According to r2SCAN on HSE06 geometries, the Cr_Hf defect in m-hafnium dioxide (charge -1, spin 3/2, about C1 symmetry, nucleus: Cr with 6 O at 1.92 to 2.23 Å, part of the defect and with the most spin) has a local spin population from Voronoi analysis of 2.848 electrons.